| Compound | Space group | Case | Theory | Mean atomic volume [Å^3/atom] |
|---|---|---|---|---|
| CrNiAs2Se6 | C2 | at 8 GPa | rev-vdW-DF2 | 19.2 |